Relaxed structures from a DFT study of the reaction Ta-O-H* + SiH(NMe2)3 → Ta-O-SiH(NMe2)2* + HNMe2 (next cycle's ligand exchange; following O-H* + TaCl5 → O-TaCl4* + HCl and then O-TaCl4* + H2O → O-TaCl3(OH)* + HCl and then O-TaCl3(OH)* + H2O → O-TaCl2(OH)2* + HCl and then O-TaCl2(OH)2* + H2O → O-TaCl(OH)3* + HCl and then O-TaCl(OH)3* + H2O → O-Ta(OH)4* + HCl; the grafted Ta is bonded to one O and one OH of the surface) on α-cristobalite SiO2(101) with 4.9 single silanols per nm²

They can include metastable forms, forms that only their symmetry keeps from distorting, and reference structures, such as a clean host or a free molecule. Many lattices were held, and may come from another functional. Learned potentials proposed many of the starting structures, and made any amorphous part.

A slab (19 H, 68 O, 32 Si and 1 Ta atoms), relaxed in r2SCAN+rVV10 with the first 40 atoms held:
120
Lattice="12.8567 0 0 -2.0524 12.6918 0 0 0 30" pbc="T T F"
H 7.08 2.814 6
H 3.353 5.987 6
H -0.375 9.16 6
H 8.755 12.333 6
H 1.73 0.184 6.474
H 10.859 3.357 6.474
H 7.132 6.53 6.474
H 3.405 9.703 6.474
O 5.86 1.102 7.332
O 2.133 4.275 7.332
O 11.262 7.448 7.332
O 7.535 10.621 7.332
Si 6.589 2.542 7.355
Si 2.862 5.715 7.355
Si -0.866 8.888 7.355
Si 8.264 12.061 7.355
Si 2.254 0.295 7.843
O 9.267 0.518 7.774
Si 11.383 3.467 7.843
O 5.539 3.691 7.774
Si 7.656 6.64 7.843
O 1.812 6.864 7.774
Si 3.929 9.813 7.843
O 10.941 10.037 7.774
O 0 2.816 7.898
O 9.129 5.989 7.898
O 5.402 9.162 7.898
O 1.675 12.335 7.898
Si 5.232 0.017 8.345
O 2.383 1.84 8.29
Si 1.505 3.19 8.345
O 11.512 5.013 8.29
Si 10.634 6.363 8.345
O 7.785 8.186 8.29
Si 6.907 9.536 8.345
O 4.058 11.358 8.29
O 7.806 2.577 8.414
O 4.078 5.75 8.414
O 0.351 8.923 8.414
O 9.481 12.096 8.414
Si 9.108 1.721 8.854
O 10.408 2.678 8.865
Si 5.378 4.89 8.851
O 6.678 5.851 8.865
Si 1.651 8.062 8.851
O 2.953 9.021 8.866
Si 10.783 11.238 8.856
O -0.774 12.196 8.865
O 5.222 0.681 9.812
O 1.524 3.852 9.812
O 10.661 7.018 9.818
O 6.895 10.181 9.827
O 5.195 4.297 10.343
O 1.469 7.452 10.336
O 8.937 1.157 10.363
O 10.605 10.662 10.357
O 0.076 2.203 11.242
O 9.157 5.395 11.222
Si 4.551 0.484 11.264
Si 0.851 3.627 11.256
Si 9.968 6.798 11.251
O 5.428 8.586 11.313
Si 6.238 9.989 11.285
O 1.715 11.76 11.278
O 3.554 1.704 11.602
O -0.18 4.835 11.568
O 8.963 8.023 11.565
O 5.238 11.215 11.62
Si 9.42 1.411 11.892
Si 5.66 4.54 11.876
Si 1.922 7.708 11.871
Si 11.08 10.889 11.894
O 10.881 0.803 12.18
O 9.528 2.983 12.238
O 7.131 3.937 12.152
O 5.79 6.122 12.184
O 3.386 7.091 12.17
O 2.057 9.284 12.163
O -0.309 10.282 12.166
O -1.668 12.46 12.245
O 5.755 0.529 12.343
Si 12.441 1.161 12.391
O 2.006 3.684 12.381
Si 8.673 4.346 12.366
O 11.114 6.804 12.393
Si 4.933 7.471 12.381
O 7.421 10.011 12.389
Si 1.249 10.665 12.386
Si -0.411 5.944 12.728
Si 8.735 9.13 12.728
Si 5.015 12.377 12.723
Si 3.316 2.811 12.775
O 4.603 3.8 12.846
O 0.85 6.955 12.825
O 10.014 10.112 12.841
O 8.356 0.65 12.855
O -0.144 1.834 13.848
O 8.912 5.035 13.827
O 1.603 11.241 13.843
O 5.169 8.043 13.899
O -0.756 5.21 14.142
O 8.362 8.378 14.129
H 0.779 1.809 14.154
O 2.932 2.133 14.183
H 9.825 4.997 14.152
H 6.095 8.175 14.159
O 4.688 11.66 14.165
H -0.349 4.35 14.308
H 8.717 7.49 14.261
H 3.556 1.507 14.642
H 3.967 8.938 14.829
H 5.157 11.906 14.977
O 3.264 9.458 15.265
O 4.566 0.49 15.443
Ta 2.621 11.205 15.503
H 5.151 0.957 16.048
O 1.25 10.838 16.74
O 4.129 11.656 16.718
H 0.95 9.952 16.963
H 4.537 10.924 17.19

A slab (6 C, 38 H, 3 N, 68 O, 33 Si and 1 Ta atoms), relaxed in r2SCAN+rVV10 with the first 40 atoms held:
149
Lattice="12.8567 0 0 -2.0524 12.6918 0 0 0 30" pbc="T T F"
H 7.08 2.814 6
H 3.353 5.987 6
H -0.375 9.16 6
H 8.755 12.333 6
H 1.73 0.184 6.474
H 10.859 3.357 6.474
H 7.132 6.53 6.474
H 3.405 9.703 6.474
O 5.86 1.102 7.332
O 2.133 4.275 7.332
O 11.262 7.448 7.332
O 7.535 10.621 7.332
Si 6.589 2.542 7.355
Si 2.862 5.715 7.355
Si -0.866 8.888 7.355
Si 8.264 12.061 7.355
Si 2.254 0.294 7.843
O 9.266 0.518 7.774
Si 11.383 3.467 7.843
O 5.539 3.691 7.774
Si 7.656 6.64 7.843
O 1.812 6.864 7.774
Si 3.929 9.813 7.843
O 10.942 10.037 7.774
O 0 2.816 7.898
O 9.129 5.989 7.898
O 5.402 9.162 7.898
O 1.675 12.335 7.898
Si 5.232 0.017 8.345
O 2.383 1.84 8.29
Si 1.505 3.19 8.345
O 11.512 5.013 8.29
Si 10.634 6.363 8.345
O 7.785 8.186 8.29
Si 6.907 9.536 8.345
O 4.058 11.358 8.29
O 7.806 2.577 8.414
O 4.078 5.75 8.414
O 0.351 8.923 8.414
O 9.48 12.096 8.414
Si 10.78 11.24 8.846
Si 9.11 1.721 8.856
O 10.409 2.68 8.864
Si 5.377 4.893 8.857
O 6.681 5.848 8.865
Si 1.648 8.064 8.853
O 2.954 9.016 8.867
O -0.774 12.193 8.868
O 5.221 0.633 9.838
O 1.527 3.859 9.806
O 10.674 7.015 9.818
O 6.942 10.149 9.839
O 1.426 7.479 10.342
O 10.556 10.663 10.338
O 8.962 1.165 10.369
O 5.185 4.336 10.363
O 0.106 2.172 11.225
Si 0.861 3.608 11.245
O 9.16 5.37 11.196
Si 9.971 6.771 11.24
Si 4.587 0.431 11.313
O 5.405 8.568 11.283
Si 6.249 9.953 11.278
O 1.725 11.719 11.349
O 3.6 1.668 11.643
O -0.193 4.792 11.569
O 8.96 7.99 11.552
O 5.3 11.216 11.576
Si 9.424 1.412 11.905
Si 5.64 4.566 11.903
Si 1.891 7.692 11.879
Si 11.059 10.87 11.86
O 3.353 7.044 12.106
O -0.348 10.214 12.077
O 10.897 0.821 12.208
O 7.116 3.961 12.158
O -1.664 12.432 12.247
O 9.517 2.986 12.262
O 5.757 6.14 12.267
O 2.028 9.252 12.25
O 5.789 0.451 12.395
Si 12.466 1.148 12.384
O 2.019 3.666 12.362
Si 8.661 4.349 12.358
O 11.106 6.764 12.394
Si 4.875 7.489 12.374
O 7.385 9.894 12.438
Si 1.185 10.626 12.425
Si -0.421 5.901 12.728
Si 8.753 9.077 12.733
Si 3.322 2.793 12.786
O 0.835 6.911 12.832
O 9.984 10.123 12.821
Si 5.069 12.306 12.758
O 8.368 0.647 12.856
O 4.598 3.795 12.867
O -0.072 1.815 13.841
O 8.899 5.075 13.807
O 4.989 8.142 13.87
O 1.332 11.197 13.911
H 5.707 8.77 14.017
H 0.879 1.869 14.067
H 9.819 5.055 14.115
O -0.766 5.156 14.14
H 8.537 7.354 14.134
O 4.905 11.437 14.11
O 2.894 2.135 14.193
O 8.599 8.319 14.165
H -0.391 4.275 14.268
H 3.524 1.477 14.635
H -1.203 8.247 14.633
H 3.599 8.986 14.873
H 4.847 11.762 15.039
H 10.769 10.556 15.112
O 4.524 0.488 15.283
H -1.671 12.272 15.345
O 2.912 9.397 15.422
C -0.749 8.35 15.627
Ta 2.314 11.199 15.606
H -0.177 9.278 15.655
H 9.96 6.765 15.79
H -0.035 7.529 15.764
C 10.697 11.403 15.79
H 5.152 0.931 15.862
H 9.643 11.635 15.964
H 8.442 9.157 16.354
O 4.031 11.658 16.578
C 10.425 7.021 16.749
N 11.076 8.319 16.658
O 1.044 11.043 16.841
H -0.418 11.018 16.92
H 11.149 6.232 16.99
H 4.406 10.903 17.042
N -1.502 11.079 17.082
C 8.07 9.43 17.343
H 7.499 10.366 17.255
H 9.646 7.029 17.514
H 0.784 0.42 17.584
H 7.373 8.646 17.672
Si 10.797 9.495 17.833
C -1.654 12.2 18.043
N 9.167 9.57 18.288
H 10.149 12.332 18.297
H -1.076 11.982 18.941
H -1.276 9.496 19.091
C 8.732 9.881 19.637
H 8.183 10.833 19.672
H 8.064 9.099 20.021
H 9.588 9.957 20.31

A slab (6 C, 38 H, 3 N, 68 O, 33 Si and 1 Ta atoms), relaxed in r2SCAN+rVV10 with the first 40 atoms held:
149
Lattice="12.8567 0 0 -2.0524 12.6918 0 0 0 30" pbc="T T F"
H 7.08 2.814 6
H 3.353 5.987 6
H -0.375 9.16 6
H 8.755 12.333 6
H 1.73 0.184 6.474
H 10.859 3.357 6.474
H 7.132 6.53 6.474
H 3.405 9.703 6.474
O 5.86 1.102 7.332
O 2.133 4.275 7.332
O 11.262 7.448 7.332
O 7.535 10.621 7.332
Si 6.589 2.542 7.355
Si 2.862 5.715 7.355
Si -0.866 8.888 7.355
Si 8.264 12.061 7.355
Si 2.254 0.294 7.843
O 9.266 0.518 7.774
Si 11.383 3.467 7.843
O 5.539 3.691 7.774
Si 7.656 6.64 7.843
O 1.812 6.864 7.774
Si 3.929 9.813 7.843
O 10.942 10.037 7.774
O 0 2.816 7.898
O 9.129 5.989 7.898
O 5.402 9.162 7.898
O 1.675 12.335 7.898
Si 5.232 0.017 8.345
O 2.383 1.84 8.29
Si 1.505 3.19 8.345
O 11.512 5.013 8.29
Si 10.634 6.363 8.345
O 7.785 8.186 8.29
Si 6.907 9.536 8.345
O 4.058 11.358 8.29
O 7.806 2.577 8.414
O 4.078 5.75 8.414
O 0.351 8.923 8.414
O 9.48 12.096 8.414
Si 10.779 11.239 8.848
Si 9.109 1.72 8.858
O 10.409 2.679 8.867
Si 5.378 4.89 8.855
O 6.679 5.849 8.867
Si 1.652 8.063 8.851
O 2.953 9.021 8.868
O -0.774 12.193 8.87
O 5.23 0.678 9.815
O 1.522 3.852 9.812
O 10.662 7.012 9.821
O 6.904 10.175 9.831
O 1.464 7.458 10.338
O 10.554 10.658 10.339
O 8.963 1.158 10.373
O 5.193 4.307 10.352
O 0.1 2.179 11.244
O 9.17 5.367 11.22
Si 4.576 0.463 11.275
Si 0.858 3.615 11.254
Si 9.973 6.773 11.253
O 5.453 8.563 11.309
Si 6.252 9.973 11.291
O 1.741 11.737 11.266
O 3.567 1.675 11.621
O -0.186 4.806 11.58
O 8.96 7.987 11.58
O 5.258 11.196 11.634
Si 9.428 1.4 11.911
Si 5.659 4.533 11.889
Si 1.929 7.701 11.872
Si 11.073 10.858 11.857
O -0.315 10.232 12.051
O 10.898 0.804 12.222
O 7.132 3.928 12.157
O 5.79 6.11 12.223
O 3.393 7.08 12.153
O 2.06 9.273 12.188
O -1.663 12.421 12.247
O 9.53 2.971 12.27
O 5.778 0.507 12.355
Si 12.467 1.137 12.39
O 2.017 3.675 12.373
Si 8.673 4.334 12.374
O 11.12 6.783 12.396
Si 4.936 7.467 12.387
O 7.439 9.986 12.395
Si 1.224 10.647 12.356
Si -0.402 5.929 12.731
Si 8.749 9.102 12.736
Si 3.319 2.793 12.779
O 0.863 6.93 12.818
O 10.034 10.084 12.837
Si 5.031 12.343 12.758
O 8.368 0.632 12.865
O 4.608 3.778 12.857
O 8.909 5.045 13.827
O 1.426 11.248 13.824
O -0.055 1.781 13.854
O 5.137 8.063 13.897
H 0.902 1.862 14.045
O 2.894 2.122 14.181
H 9.822 5.008 14.15
O -0.745 5.204 14.152
H 6.048 8.238 14.175
O 8.425 8.375 14.16
O 4.733 11.578 14.162
H -0.304 4.366 14.336
H 8.701 7.453 14.252
H 3.508 1.459 14.641
H 3.86 9.004 14.798
H -0.315 9.512 14.811
H -1.064 7.923 14.937
H 4.933 11.925 15.049
H 9.927 12.296 15.143
H 0.653 8.133 15.35
O 3.096 9.395 15.257
O 4.419 0.455 15.389
C -0.34 8.601 15.412
H 10.037 10.547 15.504
Ta 2.4 11.131 15.528
H -0.687 11.673 15.505
C 10.167 11.552 15.905
H 4.998 0.885 16.027
H 0.565 1.145 16.269
N -1.282 11.727 16.335
O 1.01 10.78 16.611
O 3.932 11.65 16.706
N -0.758 8.867 16.773
H 9.523 11.686 16.772
C 0.975 0.381 16.931
H 2.042 0.544 17.079
H 11.03 7.065 17.059
H 4.328 10.933 17.21
H 9.629 9.113 17.319
H -0.109 6.989 17.486
C -0.998 7.637 17.503
Si -0.608 10.382 17.575
H 0.457 0.408 17.892
C 9.585 9.576 18.305
H 8.704 10.239 18.335
H -1.246 7.849 18.544
N 10.81 10.29 18.597
H 0.205 10.924 18.693
H 9.401 8.78 19.045
C 10.751 10.889 19.912
H 9.947 11.641 19.987
H -1.161 11.38 20.156
H 10.551 10.134 20.69

A slab (6 C, 38 H, 3 N, 68 O, 33 Si and 1 Ta atoms), relaxed in r2SCAN+rVV10 with the first 40 atoms held:
149
Lattice="12.8567 0 0 -2.0524 12.6918 0 0 0 30" pbc="T T F"
H 7.08 2.814 6
H 3.353 5.987 6
H -0.375 9.16 6
H 8.755 12.333 6
H 1.73 0.184 6.474
H 10.859 3.357 6.474
H 7.132 6.53 6.474
H 3.405 9.703 6.474
O 5.86 1.102 7.332
O 2.133 4.275 7.332
O 11.262 7.448 7.332
O 7.535 10.621 7.332
Si 6.589 2.542 7.355
Si 2.862 5.715 7.355
Si -0.866 8.888 7.355
Si 8.264 12.061 7.355
Si 2.254 0.294 7.843
O 9.266 0.518 7.774
Si 11.383 3.467 7.843
O 5.539 3.691 7.774
Si 7.656 6.64 7.843
O 1.812 6.864 7.774
Si 3.929 9.813 7.843
O 10.942 10.037 7.774
O 0 2.816 7.898
O 9.129 5.989 7.898
O 5.402 9.162 7.898
O 1.675 12.335 7.898
Si 5.232 0.017 8.345
O 2.383 1.84 8.29
Si 1.505 3.19 8.345
O 11.512 5.013 8.29
Si 10.634 6.363 8.345
O 7.785 8.186 8.29
Si 6.907 9.536 8.345
O 4.058 11.358 8.29
O 7.806 2.577 8.414
O 4.078 5.75 8.414
O 0.351 8.923 8.414
O 9.48 12.096 8.414
Si 10.779 11.238 8.848
Si 9.109 1.72 8.857
O 10.408 2.679 8.865
Si 5.378 4.89 8.854
O 6.679 5.849 8.865
Si 1.651 8.063 8.852
O 2.953 9.021 8.866
O -0.775 12.193 8.868
O 5.231 0.678 9.815
O 1.525 3.857 9.81
O 10.661 7.014 9.82
O 6.905 10.176 9.83
O 5.193 4.302 10.349
O 1.465 7.458 10.338
O 10.559 10.657 10.34
O 8.961 1.155 10.37
O 0.094 2.188 11.231
O 9.168 5.374 11.22
Si 4.576 0.463 11.274
Si 0.859 3.62 11.252
Si 9.974 6.779 11.254
O 5.453 8.565 11.305
Si 6.253 9.975 11.29
O 1.739 11.739 11.267
O 3.569 1.678 11.614
O -0.18 4.815 11.58
O 8.965 7.996 11.583
O 5.258 11.199 11.632
Si 9.428 1.401 11.906
Si 5.66 4.532 11.884
Si 1.93 7.704 11.871
Si 11.076 10.864 11.858
O 3.395 7.082 12.148
O -0.314 10.237 12.061
O 10.899 0.805 12.213
O 7.134 3.928 12.152
O 5.792 6.11 12.21
O 2.063 9.277 12.18
O -1.658 12.431 12.234
O 9.532 2.973 12.257
O 5.778 0.507 12.353
Si 12.467 1.143 12.377
O 2.016 3.67 12.373
Si 8.675 4.336 12.371
O 11.122 6.788 12.395
Si 4.939 7.466 12.382
O 7.439 9.988 12.395
Si 1.227 10.649 12.36
Si -0.4 5.935 12.732
Si 8.752 9.111 12.739
Si 3.322 2.791 12.776
O 0.864 6.938 12.821
O 10.033 10.098 12.839
Si 5.032 12.345 12.756
O 8.369 0.634 12.863
O 4.609 3.779 12.853
O -0.054 1.791 13.84
O 8.913 5.039 13.827
O 1.439 11.246 13.828
O 5.144 8.057 13.893
H 0.903 1.866 14.033
O 2.905 2.114 14.178
H 9.825 4.999 14.152
O -0.747 5.211 14.153
H 6.056 8.225 14.172
O 8.43 8.386 14.164
O 4.732 11.583 14.163
H -0.294 4.382 14.348
H 8.725 7.472 14.268
H 3.522 1.453 14.637
H 3.874 8.986 14.794
H -0.355 9.522 14.852
H -1.127 7.949 15.024
H 4.965 11.917 15.045
O 3.111 9.385 15.247
H 10.013 12.439 15.169
O 4.437 0.45 15.389
H 0.592 8.144 15.431
C -0.393 8.629 15.479
H 10.083 10.681 15.506
Ta 2.427 11.123 15.527
H -0.617 11.737 15.523
C 10.235 11.678 15.92
H 5.017 0.881 16.026
H 0.725 1.24 16.264
N -1.211 11.815 16.352
O 1.04 10.774 16.615
O 3.953 11.636 16.713
N -0.808 8.942 16.832
H 9.593 11.815 16.787
C 1.088 0.465 16.941
H 2.158 0.586 17.109
H 10.939 7.174 17.172
H 4.34 10.923 17.231
H 9.586 9.325 17.404
H -0.198 7.069 17.593
C -1.072 7.738 17.596
Si -0.581 10.465 17.604
H 0.551 0.522 17.889
C 9.588 9.791 18.39
H 8.738 10.491 18.446
H 11.546 7.983 18.632
N 10.848 10.455 18.648
H 0.267 10.992 18.703
H 9.391 9.003 19.136
C 10.84 11.074 19.955
H 10.065 11.855 20.035
H -1.05 11.533 20.171
H 10.63 10.338 20.749

A slab (6 C, 38 H, 3 N, 68 O, 33 Si and 1 Ta atoms), relaxed in r2SCAN+rVV10 with the first 40 atoms held:
149
Lattice="12.8567 0 0 -2.0524 12.6918 0 0 0 30" pbc="T T F"
H 7.08 2.814 6
H 3.353 5.987 6
H -0.375 9.16 6
H 8.755 12.333 6
H 1.73 0.184 6.474
H 10.859 3.357 6.474
H 7.132 6.53 6.474
H 3.405 9.703 6.474
O 5.86 1.102 7.332
O 2.133 4.275 7.332
O 11.262 7.448 7.332
O 7.535 10.621 7.332
Si 6.589 2.542 7.355
Si 2.862 5.715 7.355
Si -0.866 8.888 7.355
Si 8.264 12.061 7.355
Si 2.254 0.294 7.843
O 9.266 0.518 7.774
Si 11.383 3.467 7.843
O 5.539 3.691 7.774
Si 7.656 6.64 7.843
O 1.812 6.864 7.774
Si 3.929 9.813 7.843
O 10.942 10.037 7.774
O 0 2.816 7.898
O 9.129 5.989 7.898
O 5.402 9.162 7.898
O 1.675 12.335 7.898
Si 5.232 0.017 8.345
O 2.383 1.84 8.29
Si 1.505 3.19 8.345
O 11.512 5.013 8.29
Si 10.634 6.363 8.345
O 7.785 8.186 8.29
Si 6.907 9.536 8.345
O 4.058 11.358 8.29
O 7.806 2.577 8.414
O 4.078 5.75 8.414
O 0.351 8.923 8.414
O 9.48 12.096 8.414
Si 10.779 11.239 8.847
Si 9.109 1.72 8.858
O 10.408 2.679 8.865
Si 5.377 4.89 8.855
O 6.679 5.849 8.865
Si 1.651 8.063 8.852
O 2.953 9.02 8.866
O -0.775 12.192 8.868
O 5.235 0.675 9.816
O 1.525 3.856 9.81
O 10.662 7.013 9.82
O 6.904 10.172 9.832
O 1.461 7.457 10.336
O 10.553 10.656 10.336
O 8.964 1.153 10.37
O 5.193 4.306 10.351
O 0.103 2.177 11.228
O 9.174 5.364 11.216
Si 4.583 0.455 11.276
Si 0.862 3.613 11.252
Si 9.976 6.771 11.254
O 5.46 8.555 11.311
Si 6.256 9.966 11.294
O 1.75 11.728 11.262
O 3.572 1.666 11.619
O -0.181 4.802 11.584
O 8.965 7.984 11.586
O 5.259 11.187 11.642
Si 9.432 1.395 11.906
Si 5.662 4.528 11.888
Si 1.93 7.697 11.87
Si 11.078 10.857 11.852
O -0.311 10.227 12.036
O 7.137 3.923 12.148
O 3.394 7.071 12.137
O 10.904 0.8 12.212
O 5.792 6.103 12.225
O 2.065 9.268 12.186
O -1.654 12.421 12.237
O 9.536 2.966 12.26
O 5.782 0.497 12.36
Si 12.473 1.136 12.376
O 2.022 3.664 12.37
Si 8.678 4.329 12.368
O 11.124 6.778 12.395
Si 4.935 7.459 12.385
O 7.444 9.979 12.398
Si 1.226 10.641 12.351
Si -0.399 5.926 12.734
Si 8.757 9.102 12.74
Si 3.325 2.782 12.778
O 0.866 6.927 12.819
O 10.039 10.088 12.834
Si 5.036 12.335 12.765
O 8.374 0.626 12.862
O 4.613 3.768 12.854
O -0.047 1.787 13.837
O 8.913 5.034 13.824
O 1.417 11.244 13.82
O 5.119 8.056 13.897
H 0.91 1.861 14.032
O 2.899 2.111 14.18
H 9.825 4.994 14.151
O -0.744 5.205 14.157
H 6.026 8.237 14.182
O 8.442 8.383 14.17
O 4.746 11.573 14.172
H 8.736 7.469 14.277
H -0.293 4.375 14.352
H 3.505 1.443 14.644
H 3.821 8.977 14.793
H -0.406 9.556 14.789
H -1.242 8.01 14.887
H 4.934 11.93 15.055
H 9.958 12.501 15.138
O 3.052 9.369 15.242
O 4.39 0.426 15.413
H 0.471 8.127 15.352
C -0.497 8.647 15.386
H 9.986 10.737 15.446
Ta 2.357 11.099 15.541
H -0.691 11.758 15.503
C 10.154 11.723 15.878
H 4.962 0.847 16.063
H 0.676 1.252 16.295
N -1.294 11.824 16.327
O 0.946 10.746 16.597
N -0.938 8.933 16.737
O 3.875 11.596 16.739
H 9.508 11.862 16.741
C 1.021 0.454 16.954
H 10.729 7.202 16.989
H 2.091 0.553 17.135
H 4.276 10.875 17.235
H 9.44 9.336 17.288
H -0.425 7.013 17.449
C 11.585 7.717 17.454
Si -0.708 10.431 17.552
H 0.476 0.493 17.899
C 9.432 9.795 18.277
H 8.596 10.515 18.316
H 11.33 7.937 18.491
N 10.702 10.424 18.57
H 0.133 10.914 18.676
H 9.198 9.008 19.013
C 10.682 11.022 19.887
H 9.932 11.828 19.962
H -1.198 11.445 20.134
H 10.428 10.281 20.662

A slab (6 C, 38 H, 3 N, 68 O, 33 Si and 1 Ta atoms), relaxed in r2SCAN+rVV10 with the first 40 atoms held:
149
Lattice="12.8567 0 0 -2.0524 12.6918 0 0 0 30" pbc="T T F"
H 7.08 2.814 6
H 3.353 5.987 6
H -0.375 9.16 6
H 8.755 12.333 6
H 1.73 0.184 6.474
H 10.859 3.357 6.474
H 7.132 6.53 6.474
H 3.405 9.703 6.474
O 5.86 1.102 7.332
O 2.133 4.275 7.332
O 11.262 7.448 7.332
O 7.535 10.621 7.332
Si 6.589 2.542 7.355
Si 2.862 5.715 7.355
Si -0.866 8.888 7.355
Si 8.264 12.061 7.355
Si 2.254 0.294 7.843
O 9.266 0.518 7.774
Si 11.383 3.467 7.843
O 5.539 3.691 7.774
Si 7.656 6.64 7.843
O 1.812 6.864 7.774
Si 3.929 9.813 7.843
O 10.942 10.037 7.774
O 0 2.816 7.898
O 9.129 5.989 7.898
O 5.402 9.162 7.898
O 1.675 12.335 7.898
Si 5.232 0.017 8.345
O 2.383 1.84 8.29
Si 1.505 3.19 8.345
O 11.512 5.013 8.29
Si 10.634 6.363 8.345
O 7.785 8.186 8.29
Si 6.907 9.536 8.345
O 4.058 11.358 8.29
O 7.806 2.577 8.414
O 4.078 5.75 8.414
O 0.351 8.923 8.414
O 9.48 12.096 8.414
Si 9.108 1.72 8.855
O 10.408 2.677 8.866
Si 5.377 4.89 8.852
O 6.678 5.85 8.865
Si 1.652 8.062 8.852
O 2.953 9.021 8.866
Si 10.782 11.239 8.854
O -0.774 12.194 8.866
O 5.225 0.68 9.812
O 1.529 3.857 9.809
O 10.657 7.012 9.822
O 6.895 10.181 9.828
O 5.193 4.293 10.343
O 1.468 7.455 10.338
O 8.942 1.152 10.363
O 10.591 10.673 10.358
O 0.095 2.176 11.211
Si 0.855 3.61 11.248
O 9.158 5.383 11.229
Si 4.56 0.468 11.266
Si 9.972 6.784 11.258
O 5.445 8.566 11.305
Si 6.243 9.976 11.288
O 1.735 11.736 11.27
O 3.552 1.679 11.608
O -0.19 4.802 11.57
O 8.973 8.01 11.584
O 5.238 11.194 11.638
Si 9.426 1.401 11.892
Si 5.66 4.525 11.877
Si 1.926 7.694 11.874
Si 11.081 10.884 11.89
O 7.132 3.919 12.149
O -0.309 10.269 12.137
O 10.892 0.798 12.178
O 9.531 2.972 12.242
O 5.794 6.105 12.193
O 3.395 7.081 12.159
O 2.053 9.267 12.185
O 5.765 0.519 12.343
O -1.661 12.449 12.274
Si 12.453 1.159 12.378
O 2.008 3.666 12.375
Si 8.671 4.332 12.371
O 11.124 6.783 12.396
Si 4.942 7.458 12.378
O 7.429 10.001 12.389
Si 1.247 10.653 12.381
Si -0.404 5.916 12.729
Si 8.742 9.124 12.737
Si 5.021 12.365 12.735
Si 3.315 2.792 12.776
O 4.605 3.778 12.844
O 0.863 6.918 12.817
O 10.022 10.108 12.845
O 8.367 0.632 12.855
O -0.12 1.867 13.818
O 8.907 5.014 13.835
O 1.557 11.252 13.838
O 5.175 8.039 13.891
H 0.809 1.858 14.114
O -0.744 5.184 14.146
O 8.37 8.395 14.149
O 2.919 2.117 14.182
H 9.818 4.972 14.162
H 6.098 8.161 14.163
O 4.689 11.662 14.18
H -0.347 4.317 14.301
H 8.765 7.531 14.32
H 3.543 1.486 14.646
H -0.746 8.038 14.775
H 3.968 8.957 14.795
H -0.361 9.753 14.994
H 5.145 11.921 14.995
O 3.248 9.451 15.231
H -1.277 12.05 15.177
O 4.534 0.481 15.429
C -0.9 8.91 15.425
H 10.885 9.162 15.409
Ta 2.581 11.182 15.504
H 9.379 11.288 15.5
H 11.403 0.378 15.586
H 5.105 0.94 16.054
N -1.656 12.113 16.117
C 9.749 12.154 16.056
H 0.599 1.546 16.387
H 2.048 0.557 16.716
O 1.212 10.774 16.688
C 0.959 0.582 16.787
H -0.951 6.593 16.785
N -0.439 8.636 16.768
O 4.056 11.635 16.751
H 9.348 12.1 17.074
H 4.45 10.898 17.227
C -1.1 7.502 17.383
H 10.672 7.668 17.483
Si 0.564 9.629 17.708
H 0.689 0.552 17.848
H 10.711 10.158 18.13
H 1.75 8.94 18.279
H -0.7 7.32 18.385
N -0.271 10.249 19.051
C 11.158 10.487 19.07
H 10.927 11.555 19.194
H 10.684 9.947 19.902
H 1.478 10.474 20.183
C 0.418 10.739 20.225
H 0.345 11.832 20.315
H -0.004 10.3 21.14
